Simulation summary

LAK on r2SCAN geometries run on amorphous InGaZnO4, O atom (bonded to 2 In, 1 Ga and 1 Zn; 3.33 Å from the defect) at interstitial H (charge -1; as H on metal; nearest metals Ga at 1.7 Å, Zn at 1.7 Å, Zn at 2.8 Å, Ga at 3.1 Å and Zn at 3.2 Å) (remark: such values missed their lab check; a learned potential made the glass; usually not the lowest form at this charge) finished: ¹⁷O quadrupolar coupling constant C_Q = 2.20 MHz